[r2SCAN] Ga4 Zr5 (P6_3/mcm): V/N = 19.4 Å³/atom